Computed values

When orthorhombic AlZnON (Pmc2₁) is calculated with r2SCAN with HSE06 band edges, the n-type doping limit (E_CBM − EF) is 0.71 eV.